Calculated properties

Within r2SCAN, orthorhombic CuGa₃ (Immm) is found to have a mean Bader charge (Cu) of -0.40 e and a mean Bader charge (Ga) of 0.13 e.